| Crystal | Symmetry | Method | Result |
|---|---|---|---|
| Mn2Co2N | Cmmm, No. 65 | LDA | density of electronic states g(E) within roughly 0.2 eV on either side of the Fermi level 0.792 states/eV per atom; spin polarization P close to the Fermi level 33.25 %; maximum site-projected spin moment 1.956 μ_B |
| Zn3STe2 | I4/mmm, No. 139 | PBEsol | density of electronic states g(E) within roughly 0.2 eV on either side of the Fermi level 0.256 states/eV per atom |
| BiNbSi2 | P6_3mc, No. 186 | r²SCAN+D3(BJ)-ATM | density of electronic states g(E) within roughly 0.2 eV on either side of the Fermi level 0.423 states/eV per atom |
| ScVH2 | Pmmm, No. 47 | PBEsol | density of electronic states g(E) within roughly 0.2 eV on either side of the Fermi level 0.556 states/eV per atom; ⟨v_F⟩ 2.573 10⁵ m/s |